Computed values

[B2GP-PLYP-D3(BJ)//ωB97X-D3(BJ)] the gas-phase dissociative electron attachment e⁻ + Co(CO)2(NO)(CNMe) → Co(CO)2(NO) + CNMe⁻ (as loosely held pieces), CNMe: methyl isocyanide (remark: not checked against measurements): thermochemical threshold at 0 K = 1.98 eV
[r2SCAN-D4//ωB97X-D3(BJ)] the gas-phase dissociative electron attachment e⁻ + Ir(O2CH)2 → Ir(O2CH) + O2CH⁻ (remark: not checked against measurements; a ground state's spin is unsure): thermochemical threshold at 0 K = 1.72 eV
[r2SCAN-D4//ωB97X-D3(BJ)] dissociative attachment process e + SbClBr → Br⁻ + SbCl in the gas phase (remark: not checked against measurements): thermochemical threshold at 0 K = -0.55 eV
[ωB97M-V//ωB97X-D3(BJ)] gas-phase dissociative ionization e⁻ + W(tBu)Cl5 → WCl5⁺ + tBu + 2 e⁻ (remark: not checked against measurements): thermochemical threshold at 0 K = 9.28 eV
[B2GP-PLYP-D3(BJ)//ωB97X-D3(BJ)] gas-phase dissociative ionization e⁻ + Ir(MeCp)2 → Ir(MeCp)⁺ + MeCp + 2 e⁻ (remark: not checked against measurements): thermochemical threshold at 0 K = 11.11 eV
[PBE0-D3(BJ)//ωB97X-D3(BJ)] gas-phase dissociative electron attachment e⁻ + Mo(NtBu)F → MoF + NtBu⁻ (remark: not checked against measurements): thermochemical threshold at 0 K = 4.47 eV
[r2SCAN-D4//ωB97X-D3(BJ)] electron-induced breakup of a free Re(NH2) molecule into atomic rhenium, the NH2⁺ cation and 2 outgoing electrons (remark: not checked against measurements): thermochemical threshold at 0 K = 13.93 eV
[CCSD(T)//ωB97X-D3(BJ)] the gas-phase dissociative electron attachment e⁻ + CoCl2(NH2) → CoCl2⁻ + NH2 (remark: not checked against measurements): thermochemical threshold at 0 K = -1.05 eV
[B2GP-PLYP-D3(BJ)//ωB97X-D3(BJ)] gas-phase dissociative electron attachment e⁻ + InMe2(OAc) → InMe2⁻ + OAc (remark: not checked against measurements): thermochemical threshold at 0 K = 3.33 eV
[CCSD(T)//ωB97X-D3(BJ)] gas-phase ion-pair dissociation e⁻ + InF(NH2) → In(NH2)⁺ + F⁻ + e⁻ (remark: not checked against measurements): thermochemical threshold at 0 K = 7.67 eV
[r2SCAN-D4//ωB97X-D3(BJ)] gas-phase ion-pair formation e⁻ + AlH2(nPr) → AlH(nPr)⁺ + H⁻ + e⁻ (remark: not checked against measurements): thermochemical threshold at 0 K = 9.06 eV
[ωB97M-V//ωB97X-D3(BJ)] dissociative attachment process e + CH2ClI → I⁻ + CH2Cl in the gas phase (remark: not checked against measurements): thermochemical threshold at 0 K = -0.90 eV
[B2GP-PLYP-D3(BJ)//ωB97X-D3(BJ)] gas-phase dissociative electron attachment e⁻ + Mo(MeCp) → Mo⁻ + MeCp (remark: not checked against measurements): thermochemical threshold at 0 K = 1.81 eV
[B2GP-PLYP-D3(BJ)//ωB97X-D3(BJ)] gas-phase ion-pair dissociation e⁻ + MnBr2 → MnBr⁺ + Br⁻ + e⁻ (remark: not checked against measurements): thermochemical threshold at 0 K = 8.41 eV
[r2SCAN-D4//ωB97X-D3(BJ)] ionizing collision of an electron with a free NiCl2(AsH3) molecule producing NiCl(AsH3) + Cl⁺ + 2e (remark: not checked against measurements; the double hybrid and the other functionals disagree): thermochemical threshold at 0 K = 16.34 eV
[r2SCAN-D4//ωB97X-D3(BJ)] gas-phase dissociative electron attachment e⁻ + AlEt2Cl → AlEt2⁻ + Cl (remark: not checked against measurements): thermochemical threshold at 0 K = 4.36 eV
[PBE0-D3(BJ)//ωB97X-D3(BJ)] the gas-phase dissociative electron attachment e⁻ + In(NH2) → In + NH2⁻ (remark: not checked against measurements): thermochemical threshold at 0 K = 2.41 eV
[r2SCAN-D4//ωB97X-D3(BJ)] gas-phase dissociative ionization e⁻ + Si(O)Me2 → SiMe2⁺ + O + 2 e⁻ (remark: not checked against measurements): thermochemical threshold at 0 K = 14.23 eV
[r2SCAN-D4//ωB97X-D3(BJ)] gas-phase dissociative electron attachment e⁻ + ZnCl(dmae) → ZnCl + dmae⁻, dmae: 2-dimethylaminoethoxo (remark: not checked against measurements): thermochemical threshold at 0 K = 2.39 eV
[CCSD(T)//ωB97X-D3(BJ)] e + MgCl(NCO) → NCO + MgCl+ + 2e (dissociative ionization, gas phase) (remark: not checked against measurements): thermochemical threshold at 0 K = 12.49 eV
[r2SCAN-D4//ωB97X-D3(BJ)] CoF2⁻ formation from gaseous CoF2(NH2) by electron-induced dipolar dissociation with loss of NH2⁺ (remark: not checked against measurements): thermochemical threshold at 0 K = 11.13 eV
[r2SCAN-D4//ωB97X-D3(BJ)] gas-phase ion-pair formation e⁻ + ZrCl4(NMe3) → ZrCl3(NMe3)⁺ + Cl⁻ + e⁻ (remark: not checked against measurements): thermochemical threshold at 0 K = 6.85 eV
[B2GP-PLYP-D3(BJ)//ωB97X-D3(BJ)] ionizing collision of an electron with a free WCl2Br molecule producing WCl2 + Br⁺ + 2e (remark: not checked against measurements; a ground state's spin is unsure): thermochemical threshold at 0 K = 15.59 eV
[PBE0-D3(BJ)//ωB97X-D3(BJ)] the gas-phase dissociative electron attachment e⁻ + HCOCl → HCO⁻ + Cl (remark: not checked against measurements): thermochemical threshold at 0 K = 3.36 eV